| formula | space group | case | method | remark | valence band maximum below the vacuum level [eV] |
|---|---|---|---|---|---|
| As2Se3 | R-3m | sheet, 2 layers | LDA | - | 5.4 |
| trigonal SiSSe | P3m1 | 2D form, 2L | r²SCAN+rVV10 | doubtful | 6.3 |